Simulation summary

bare Mo(110) versus amorphous Si3N4 with 4.3 NH2 and 4.3 NH per nm², initial uptake of Mo(CO)6 after the inhibitor CF3COOH (100 Pa; a full layer wherever it stays), partial pressure of the precursor: 10 Pa | transition-state theory on optB88-vdW//r²SCAN+rVV10 (no better than guessing on published processes) (remark: r2SCAN+rVV10 missed its lab check on sticking probabilities; first steps on ideal surfaces, not a film's selectivity; one patch of a glass that a learned potential made; the limits are for a further step that takes 1 s or no time; the slab has a lower form; this approach missed its lab check on selectivity; uptake on Mo(110) is rough; uptake on Si3N4 may be too high) | lower limit of log10 of the uptake-rate ratio Mo(110)/Si3N4 at 150 °C -5.9 | lower limit of log10 of the uptake-rate ratio Mo(110)/Si3N4 at 250 °C -7.7 | lower limit of log10 of the uptake-rate ratio Mo(110)/Si3N4 at 350 °C -8.9 | upper bound for the uptake rate on Mo(110) relative to that on Si3N4, as log10, at 150 °C -1.1 | upper bound for the uptake rate on Mo(110) relative to that on Si3N4, as log10, at 250 °C -1.6 | upper bound for the uptake rate on Mo(110) relative to that on Si3N4, as log10, at 350 °C -1.9